1. pseudomorphic Rh on Ir(100), 2 monolayers: r²SCAN+rVV10 WF 5.18 eV, minimum interatomic distance between the first monolayer and substrate Ir 2.70 Å, Bader charge per atom in the first layer 0.11 e, abs(m$_s$) per atom in the topmost layer, Hirshfeld partitioning 0.00 μB, d-band center of the top layer relative to the Fermi level -1.70 eV
2. initially bare Ir(111), after adsorbing 3.9 Br per nm², 0.76 nm² cell: r²SCAN+rVV10 (remark: this method missed its lab check on level shifts) WF 4.68 eV, work function change relative to the unmodified surface -0.97 eV
3. adlayer of CO on Al-terminated γ-TiAl(110), 1.37 nm² cell: rev-vdW-DF2 electron work function at a surface coverage of 0.7 nm⁻² 4.32 eV, average QTAIM (Bader) charge per adsorbate at 0.7 nm⁻² -2.06 e, electron work function at a surface coverage of 2.9 nm⁻² 4.15 eV, average QTAIM (Bader) charge per adsorbate at 2.9 nm⁻² -2.28 e, electron work function at a surface coverage of 4.4 nm⁻² 4.93 eV, average QTAIM (Bader) charge per adsorbate at 4.4 nm⁻² -1.59 e
4. clean Cu(111), full inhibitor layer of benzotriazole (bound by benzotriazole → C6H4N3* + ½ H2), 1.48 nm² cell, 4.7 molecules per nm²: r²SCAN+rVV10 electron work function 3.72 eV
5. an adlayer of CH on Mo/Si-terminated tetragonal MoSi2(110), 1.25 nm² cell: rev-vdW-DF2 electron work function at a surface coverage of 0.8 nm⁻² 4.39 eV, average QTAIM (Bader) charge per adsorbate at 0.8 nm⁻² -1.76 e, electron work function at a surface coverage of 2.4 nm⁻² 4.33 eV, average QTAIM (Bader) charge per adsorbate at 2.4 nm⁻² -1.73 e, electron work function at a surface coverage of 5.6 nm⁻² 4.39 eV, average QTAIM (Bader) charge per adsorbate at 5.6 nm⁻² -1.68 e
6. ethylcyclopentadienyl on the Rh(111) surface, 1.57 nm² cell: rev-vdW-DF2 (remark: a forced packing, past saturation) electron work function at a surface coverage of 3.8 nm⁻² 3.76 eV, average QTAIM (Bader) charge per adsorbate at 3.8 nm⁻² -0.24 e
7. ethylbenzene adlayer on Mo(111), 1.2 nm² cell, PhEt: ethylbenzene: rev-vdW-DF2 electron work function at a surface coverage of 0.8 nm⁻² 3.68 eV, average QTAIM (Bader) charge per adsorbate at 0.8 nm⁻² -1.12 e, electron work function at a surface coverage of 1.7 nm⁻² 3.40 eV, average QTAIM (Bader) charge per adsorbate at 1.7 nm⁻² -1.09 e, electron work function at a surface coverage of 2.5 nm⁻² 3.23 eV, average QTAIM (Bader) charge per adsorbate at 2.5 nm⁻² -0.93 e
8. atomic I adsorbed on Si-terminated IrSi(011) (axes b < a < c), 1.57 nm² cell: rev-vdW-DF2 electron work function at a surface coverage of 5.1 nm⁻² 5.05 eV, average QTAIM (Bader) charge per adsorbate at 5.1 nm⁻² -0.26 e, electron work function at a surface coverage of 6.4 nm⁻² 5.01 eV, average QTAIM (Bader) charge per adsorbate at 6.4 nm⁻² -0.25 e, electron work function at a surface coverage of 7.6 nm⁻² 4.92 eV, average QTAIM (Bader) charge per adsorbate at 7.6 nm⁻² -0.22 e
9. nickel monoaluminide in Pm$\bar{3}$m, free-standing (110) nanofilm (thickness 3.04 nm), 15 atomic layers, with 8.6 F atoms/nm² adsorbed in an ordered layer on the top face: r²SCAN (remark: this method missed its lab check on elements' work functions) average work function of the top and bottom surfaces 4.97 eV
10. adlayer of dmap on Ni-terminated δ-Ni2Si(100) (axes b < a < c), 1.57 nm² cell, dmap: 1-dimethylamino-2-propoxide: rev-vdW-DF2 (remark: a forced packing, past saturation) electron work function at a surface coverage of 3.8 nm⁻² 3.25 eV, average QTAIM (Bader) charge per adsorbate at 3.8 nm⁻² -0.69 e
11. wolfram in Im$\bar{3}$m, freestanding [100]-oriented nanowire, 1.7 nm in diameter,, 45 atoms per repeat: PBEsol on rescaled r²SCAN geometries (remark: this method missed its lab check on elements' work functions) work function Φ 4.38 eV
12. cobalt disilicide in Fm$\bar{3}$m, free-standing (100) nanofilm (thickness 1.24 nm), 9 atomic layers, both faces Si-terminated, with 7.1 H atoms/nm² adsorbed in an ordered layer on the top face: r²SCAN (remark: this method missed its lab check on elements' work functions) average work function of the top and bottom surfaces 4.76 eV